Computed values

[HISS] orthorhombic ZrTi7N8 [Cmmm], N-site O (O_N) (site 1 of 3), 1-in-16 replacement: density of states N(E) averaged over approximately EF ± 0.4 eV = 0.315 states/eV per atom
[GGA-PBEsol] tetragonal AgCd2GaSe4 [I-42m]: calculated width of the largest electronic gap close to EF = 0.319 eV, calculated E_LUMO − E_HOMO = 0.319 eV [measured: AgCd2GaSe4 (phase not stated): band gap 1.74 eV (77 K, approximate value)]
[HSE06 hybrid DFT] orthorhombic SrCaMgP2 [Cmc21], (110)-oriented surface, d_slab = 8.2 Å: calculated band gap Eg = 1.46 eV
[HSE06 hybrid DFT] monoclinic CsPdBr3 [C2/m], (010)-oriented surface, d_slab = 10.7 Å: electron affinity = 4.26 eV
[r2SCAN+D3(BJ)-ATM] rhombohedral Ba6PtAu2P [R3]: density of states N(E) averaged over approximately EF ± 0.4 eV = 0.733 states/eV per atom
[r2SCAN meta-GGA] monoclinic Mo2S3Te [C2/m], neutral Mo-on-Te antisite defect (Mo_Te), 24 atoms/cell: net spin magnetisation per cell = 2 μ_B, highest spin magnetic moment among all atomic sites = 2.014 μ_B
[GGA-PBEsol] Fe5Co3Pd2 [P4/mmm], (110) surface, 7.7 Å film: avg. NN distance rNN = 2.414 Å, z_max − z_min of the slab's atomic positions = 6.016 Å, closest atom–atom distance = 2.325 Å
[GGA-PBEsol] tetragonal Ti2Pt2AlSb [I-42d]: optical transition energy (median) = 2.434 eV
[HSE06 hybrid DFT] monoclinic YTiSi2O7 [C2], neutral vacant Si site (Va_Si), 33 atoms/cell: average outward relaxation of the first-neighbor shell around the defect = 0.314 Å, maximum change in position of a host atom = 0.753 Å
[GGA-PBEsol] rhombohedral TiNb2Mo4Al [R-3m]: bulk modulus = 207 GPa
[PBEsol+D3(BJ)] BaMg2AuAg [I4mm], (100) surface, 8.9 Å film: density of states N(E) averaged over approximately EF ± 0.2 eV = 0.589 states/eV per atom
[MACE-MPA-0+D3(BJ) (machine-learned potential)] Ga2Al2As3Sb [P3m1], neutral As-on-Al antisite (site 1 of 2), 32-atom cell, from the pure elements: defect formation energy = 1.77 eV